First-principles data

| Formula | Space group | System | Theory | Remark | Result |
|---|---|---|---|---|---|
| 6 Cu atoms clustered on an α-cristobalite SiO₂(101) surface having 4.9 single surface hydroxyls (one OH per Si) per nm² | - | most stable 3D or vertical isomer | r²SCAN+rVV10 | - | shortest Cu-Cu distance within the cluster 2.26 Å; shortest distance to a surface O atom 2.01 Å; net Bader charge on the cluster 0.14 e; net Hirshfeld spin moment on the cluster 0.0 μB; adhesion energy against the free cluster frozen in this shape (positive if bound) 2.13 eV |
| GaInZnO₄ | R3m, no. 160 | Hᵢ, orientationally averaged, ordered configuration, +1 charge state, without scattering by free carriers | HSE06 (partly with r²SCAN force constants) + T-matrix and Boltzmann transport | the same calculation in r2SCAN missed its lab check on dopants that give free carriers; the defect's scattering is probably a little low; the real, disordered material conducts heat much less well; rough, as an atom is too loosely held to be harmonic | lattice thermal conductivity at 300 K (1e17 defects/cm³) 25.4 W/(m K); lattice thermal conductivity at 300 K (1e18 defects/cm³) 25.3 W/(m K); lattice thermal conductivity at 300 K (1e19 defects/cm³) 24.2 W/(m K); lattice thermal conductivity at 300 K (1e20 defects/cm³) 19.2 W/(m K); lattice thermal conductivity at 300 K (1e21 defects/cm³) 10.4 W/(m K) |
| unsupported 3-cation-layer HfO₂ (111) slab cleaved from the centrosymmetric orthorhombic Pbcn phase | - | pristine surface, indexed using lattice parameters 4.9, 5.7 and 5.2 Å | r²SCAN+rVV10 | not checked against measurements; it may have no barrier to the lower form; only metastable | surface energy (mean of both faces) 1.69 J/m2; energy relative to the bulk monoclinic (P21/c) phase 966.2 meV per cation; energy above the lowest structure found for this film 79 meV per cation; magnitude of the difference between its faces' vacuum levels 0.00 eV |
| gaseous BHF2 | - | name: difluoroborane | PBE0-D3(BJ)//ωB97X-D3(BJ) | not checked against measurements; DFT may falsely share the charge between the ion's pieces | adiabatic ionization energy (the cation is much stretched) 12.75 eV |
| diamond (C) | - | Hᵢ | r2SCAN meta-GGA | - | unpaired electrons (charge +1) 0.0; unpaired electrons (charge 0) 1; unpaired electrons (charge -1) 0.0; local moment on the H atom (charge 0, in its PAW sphere) 0.04 μB |
| gas-phase ion-pair formation e⁻ + Zr(OtBu) → Zr⁺ + OtBu⁻ + e⁻ | - | - | PBE0-D3(BJ)//ωB97X-D3(BJ) | not checked against measurements; an atom's spin-orbit lowering may be too small | thermochemical threshold energy at 0 K 9.52 eV |
| La-substituted wurtzite Al₀.₆₇Sc₀.₃₃N (16.7% cation-site substitution) | - | film orientation (0001), -2% biaxial strain, Al₂₄Sc₁₆La₈N₄₈ simulation cell, one quasi-random structure | r²SCAN+rVV10 | - | effective coordination number of Al 3.9; mean bond length of Al 1.911 Å; effective coordination number of Sc 4.0; mean bond length of Sc 2.098 Å; effective coordination number of La 4.1; mean bond length of La 2.367 Å |
| SiClBr + O⁺ + 2e⁻ channel in the electron ionization of gas-phase SiOClBr | - | - | ωB97M-V//ωB97X-D3(BJ) | not checked against measurements | thermochemical threshold energy at 0 K 19.14 eV |
| H-covered Cu(111) at a coverage of 13.7 H atoms/nm², starting from the clean surface | - | in-plane supercell area: 0.66 nm2 | r²SCAN+rVV10 | from a provisional projection | mean ICOHP of the intact back bonds to Cu before the modification (surface Cu bonded to 2 H of the added atoms) -0.86 eV; mean ICOHP of the intact back bonds to Cu after the modification (surface Cu bonded to 2 H of the added atoms) -0.74 eV |
| gaseous MoBr2(CO)4 | - | name: dibromotetracarbonylmolybdenum | binary-encounter-Bethe (BEB) theory on Hartree-Fock orbitals with an ωB97M-V threshold | not checked against measurements; Hartree-Fock's electronic state may differ from DFT's | electron-impact ionization rate coefficient (Maxwellian electrons, kT = 2 eV) 6.3e-16 m³/s; electron-impact ionization rate coefficient (Maxwellian electrons, kT = 3 eV) 4.8e-15 m³/s; electron-impact ionization rate coefficient (Maxwellian electrons, kT = 5 eV) 2.9e-14 m³/s; electron-impact ionization rate coefficient (Maxwellian electrons, kT = 10 eV) 1.5e-13 m³/s |
| gaseous GaMe2(OCH2CF3)⁻ | - | doublet, anion of: dimethyl(2,2,2-trifluoroethoxo)gallium | ωB97X-D3(BJ) | - | shortest Ga-C distance (center to ligand) 2.016 Å; longest Ga-C distance (center to ligand) 2.032 Å; Ga-O distance 1.920 Å; C-Ga-C angle 114 degrees; smallest C-Ga-O angle 103 degrees; largest C-Ga-O angle 106 degrees |
| SrGe2 | P-3m1 | r2SCAN structure | r2SCAN meta-GGA | - | product ρλ of resistivity and mean free path (constant mean free path, along a) 85.0 ×10⁻¹⁶ Ω m²; product ρλ of resistivity and mean free path (constant mean free path, along c) 244 ×10⁻¹⁶ Ω m²; product ρλ of resistivity and mean free path (constant mean free path, from the conductivity's mean over directions) 109 ×10⁻¹⁶ Ω m² |